Simulation summary

According to DFT (r2SCAN), α-RhBi$_{2}$ has a bulk elastic modulus of 92 GPa.
According to DFT (r2SCAN), Cu$_{2}$Sc$_{2}$O$_{5}$ (copper scandium oxide) (Pna2$_{1}$) has a bulk elastic modulus of 156 GPa.
According to DFT (r2SCAN), CeCo2P2 (P4/nmm, No. 129) has a bulk elastic modulus of 162 GPa.
According to DFT (r2SCAN), chalcopyrite ZnSnP$_{2}$ has a bulk elastic modulus of 74 GPa. In experiments on ZnSnP2 (I-42d), the bulk modulus is 69.4 GPa (chalcopyrite, 298 K).
According to DFT (r2SCAN), Ba3SrGa2Sb2O12 (Pn-3m) has a bulk elastic modulus of 162 GPa.
According to r²SCAN+U, trirutile Cr$_{2}$WO$_{6}$ has a bulk elastic modulus of 233 GPa.
At the DFT (r2SCAN) level, Cs$_{2}$TiGeO$_{5}$ (R3) shows a bulk elastic modulus of 29 GPa.
At the r²SCAN+rVV10 level, TaNS (P213) shows a bulk elastic modulus of 190 GPa.
At the DFT (r2SCAN) level, Ni5AlP (P4/mmm) shows a bulk elastic modulus of 199 GPa.
At the DFT (r2SCAN) level, LiIrSi$_{2}$O$_{6}$ (C2/c) shows a bulk elastic modulus of 141 GPa.
According to r²SCAN+rVV10, RaB2O4 (C2/m) has a bulk elastic modulus of 87 GPa.
At the DFT-PBEsol level, Ti$_{13}$Pt$_{19}$N$_{6}$ (titanium platinum nitride) (Pm-3m) shows a bulk elastic modulus of 255 GPa.
At the r²SCAN+rVV10 level, intermetallic Ba$_{3}$Ag$_{4}$ (Immm) shows a bulk elastic modulus of 27 GPa.
According to DFT (r2SCAN), intermetallic TiNiRh$_{2}$ (P4/mmm) has a bulk elastic modulus of 230 GPa.
According to DFT (r2SCAN), Ba2Sr2CdSc2HfO8Te2 (I-4m2) has a bulk elastic modulus of 90 GPa.
At the r²SCAN+U level, CrTi$_{23}$O$_{48}$ (chromium titanium oxide) (P1) shows a bulk elastic modulus of 196 GPa.